Computed values

crystal, symmetry, case, method, result
face-centered cubic Rh, -, uniaxially strained by +2.4% along [111], revTPSS, "mean density of states in a window of roughly ±0.2 eV centred on E_F 1.317 states/eV per atom; Fermi-surface average of v_F 5.998 10⁵ m/s; strain energy E_s 12.44 meV atom⁻¹; uniaxial stress (+ tensile, − compressive) 11.85 GPa"
Pt2Al3, P-3m1, shear strain of +1.5% between the [0001] and [1-100] directions, LAK, mean density of states in a window of roughly ±0.2 eV centred on E_F 0.162 states/eV per atom
Ru2Al3, I4/mmm, "-1.5% equibiaxial strain in (001), other strain components zero", OFR2, mean density of states in a window of roughly ±0.2 eV centred on E_F 0.264 states/eV per atom; strain energy E_s 10.03 meV atom⁻¹; half-trace of the in-plane stress tensor (compression negative) -7.750 GPa
LaZrAgN, Cmcm, (100) plane strained biaxially by -1%, vdW-DF-C09, mean density of states in a window of roughly ±0.2 eV centred on E_F 0.655 states/eV per atom
CrP2Se6, R3, -, LDA, mean density of states in a window of roughly ±0.2 eV centred on E_F 0.520 states/eV per atom; spin polarisation near the Fermi level 85.64 %; maximum atom-resolved spin moment 2.506 μ_B
U2Zr, P6/mmm, -, WC, mean density of states in a window of roughly ±0.2 eV centred on E_F 2.096 states/eV per atom; Fermi-surface average of v_F 1.956 10⁵ m/s
Nb8Re, I4/mmm, -, PBEsol, mean density of states in a window of roughly ±0.2 eV centred on E_F 1.091 states/eV per atom
MoPtSi, Cmmm, -, r2SCAN, mean density of states in a window of roughly ±0.2 eV centred on E_F 0.556 states/eV per atom
Sn2ZrS4Te2, P-3m1, -1.5% uniaxial strain along [11-20], r2SCAN+rVV10, "mean density of states in a window of roughly ±0.2 eV centred on E_F 0.258 states/eV per atom; strain energy E_s 1.327 meV atom⁻¹; uniaxial stress (+ tensile, − compressive) -1.204 GPa"
CuNi3S4, P-43m, -, TASK, mean density of states in a window of roughly ±0.2 eV centred on E_F 0.867 states/eV per atom
SnMoS2Se2, Pm, at 8 GPa, HSE06, mean density of states in a window of roughly ±0.2 eV centred on E_F 0.337 states/eV per atom
Sc2Ti2BiSb, I4mm, -, TPSS, mean density of states in a window of roughly ±0.2 eV centred on E_F 1.151 states/eV per atom
SnGeSi4C4, Cm, (010) plane strained biaxially by -2.4%, r2SCAN, mean density of states in a window of roughly ±0.2 eV centred on E_F 0.057 states/eV per atom; half-trace of the in-plane stress tensor (compression negative) -9.549 GPa
RuCo2PdNi4, P-4m2, -, LDA, mean density of states in a window of roughly ±0.2 eV centred on E_F 1.569 states/eV per atom; spin polarisation near the Fermi level -23.26 %; maximum atom-resolved spin moment 1.266 μ_B
Hf2TaS5Te, P3m1, -, optB86b-vdW, mean density of states in a window of roughly ±0.2 eV centred on E_F 0.365 states/eV per atom
CoPt3Ni2Si3, Imm2, "ε = +1.5% along [001], all other strain components zero", r2SCAN, "mean density of states in a window of roughly ±0.2 eV centred on E_F 0.648 states/eV per atom; strain energy E_s 2.960 meV atom⁻¹; uniaxial stress (+ tensile, − compressive) 4.426 GPa"
inverse Heusler Ti2FeGa, -, uniaxially strained by -1.2% along [111], TM, "mean density of states in a window of roughly ±0.2 eV centred on E_F 1.657 states/eV per atom; Fermi-surface average of v_F 1.491 10⁵ m/s; strain energy E_s 1.315 meV atom⁻¹; uniaxial stress (+ tensile, − compressive) -2.367 GPa"
SrAg3Al2, P6/mmm, -3% uniaxial strain along [0001], AM05, "mean density of states in a window of roughly ±0.2 eV centred on E_F 0.498 states/eV per atom; uniaxial stress (+ tensile, − compressive) -1.989 GPa"
CoCu2, P-3m1, "+3% equibiaxial strain in (0001), other strain components zero", r2SCAN, mean density of states in a window of roughly ±0.2 eV centred on E_F 0.587 states/eV per atom; Fermi-surface average of v_F 4.995 10⁵ m/s; spin polarisation near the Fermi level -53.15 %; maximum atom-resolved spin moment 2.007 μ_B
Ir3Pd2Cu, P-3m1, at 3 GPa, r2SCAN, mean density of states in a window of roughly ±0.2 eV centred on E_F 1.285 states/eV per atom
Lu2InSi2, Immm, same cell size and shape as Lu2AlSi2, AM05, mean density of states in a window of roughly ±0.2 eV centred on E_F 0.370 states/eV per atom
BaV2PbO6, P4/mmm, -, PBEsol, mean density of states in a window of roughly ±0.2 eV centred on E_F 0.344 states/eV per atom; spin polarisation near the Fermi level 12.74 %; maximum atom-resolved spin moment 0.346 μ_B
Co4Mn3, R-3m, -, PBEsol, mean density of states in a window of roughly ±0.2 eV centred on E_F 1.619 states/eV per atom
PbHg2Te3, P-3m1, at 3 GPa, PBEsol+D3(BJ), mean density of states in a window of roughly ±0.2 eV centred on E_F 0.318 states/eV per atom
Lu3GaO, Pm-3m, -, LDA, mean density of states in a window of roughly ±0.2 eV centred on E_F 0.566 states/eV per atom
Hf2VIn, P4/mmm, -, optB88-vdW, mean density of states in a window of roughly ±0.2 eV centred on E_F 1.073 states/eV per atom; Fermi-surface average of v_F 2.838 10⁵ m/s
WMo2Pt2, I4mm, same cell size and shape as WMo2Co2, v2-sregTM, mean density of states in a window of roughly ±0.2 eV centred on E_F 0.522 states/eV per atom
Y4HfN5, I4/m, -, PBEsol, mean density of states in a window of roughly ±0.2 eV centred on E_F 0.137 states/eV per atom
TiMoAs2, Pmc21, "ε = +2% along [001], all other strain components zero", WC, mean density of states in a window of roughly ±0.2 eV centred on E_F 0.479 states/eV per atom
NbCo2Sn, Fm-3m, -, r2SCAN, mean density of states in a window of roughly ±0.2 eV centred on E_F 0.412 states/eV per atom; Fermi-surface average of v_F 3.303 10⁵ m/s; spin polarisation near the Fermi level 92.55 %; maximum atom-resolved spin moment 1.434 μ_B
Sn2ZrSe4Te2, P-3m1, -, rev-vdW-DF2, mean density of states in a window of roughly ±0.2 eV centred on E_F 0.330 states/eV per atom
La2Ir4GaGe3, P-4m2, -, r2SCAN, mean density of states in a window of roughly ±0.2 eV centred on E_F 0.587 states/eV per atom